First-principles data

Task: estimate the GGA-PBEsol result for the (11-20) facet of WHfCN in P3m1, No. 156 (8.9 Å thick film).
Answer: average nearest-neighbor distance 2.108 angstrom, slab thickness d between the centres of the outermost atoms 7.582 angstrom and shortest interatomic contact 1.985 angstrom

Task: estimate the revPBE+D3(BJ) result for neutral Li on the C site in LiC in Immm, No. 71 (32-site supercell).
Answer: total spin magnetic moment of the cell 1 μB and largest single-site spin moment (m_max) 0.243 μB

Task: estimate the AM05 result for Cd4ZnMgO6 in P3m1, No. 156 (remark: doubtful: it includes the strain energy of another functional's geometry).
Answer: heat of formation -1.32 eV atom⁻¹

Task: estimate the r²SCAN result for the (010) facet of WNb2TaO8 in Cmm2, No. 35 (3.5 Å thick film).
Answer: work function 5.20 eV

Q: What does GGA-PBE give for the (11-20) facet of NbZrBSi in R3m, No. 160 (5.1 Å thick film)?
A: The density of electronic states g(E) within roughly 0.2 eV on either side of the Fermi level is 0.690 states/eV per atom.

Q: What does GGA-PBEsol give for a neutral In vacancy (site 4 of 5) in a sheet of GaIn5Se6 (pure-element reservoirs, 36-atom supercell)?
A: The formation energy is 2.34 eV.

Q: What does PBE+D3(BJ) give for In2SbBi in P4mm, No. 99?
A: The average volume per atom is 28.5 Å^3/atom.

Q: What does GGA-PBE give for the (0001) surface of InGaO3 in R-3 (9.4 Å film)?
A: The IP is 6.35 eV.

Q: What does GGA-PBEsol give for a film, in (110) orientation, of cadmium germanium diarsenide (roughly 8 angstroms thick, using the ordered phase's crystallographic axes, outermost arsenic atoms replaced by phosphorus)?
A: The calculated lowest direct bandgap is 0.843 eV.

Q: What does r²SCAN give for the (11-20) facet of Nb2CN in P3m1, No. 156 (9.8 Å thick film)?
A: The density of electronic states g(E) within roughly 0.2 eV on either side of the Fermi level is 0.510 states/eV per atom.

Q: What does PET-OMAD-S (machine-learned potential) give for PtAuSn2 in P-3m1?
A: The average volume per atom is 21.1 Å^3/atom.

Q: What does HSE06@PBE give for ordered Ta0.25Nb0.75N in C2, No. 5?
A: The calculated band-gap energy is 0.84 eV.

Q: What does PBE+D3(BJ) give for a sheet of InGaSeTe in R3m (3 layers)?
A: The average nearest-neighbor distance is 2.647 angstrom, the distance between the outermost atomic planes is 21.72 angstrom and the average interlayer distance d is 8.264 angstrom.

Q: What does r²SCAN give for the (100) surface of Cd2ZnS3 in C2 (18.0 Å film)?
A: The average nearest-neighbor distance is 2.397 angstrom, the slab thickness d between the centres of the outermost atoms is 16.53 angstrom and the shortest interatomic contact is 2.256 angstrom.

Task: estimate the PBE+D3(BJ) result for a two-dimensional crystal of Sn2MgO3 in C2/m, No. 12 (number of layers: 2).
Answer: average electron effective mass 0.91 m_0

Task: estimate the GGA-PBE result for Ti4RbCsC2P2 in I4mm, No. 107.
Answer: calculated band-gap energy 0.00 eV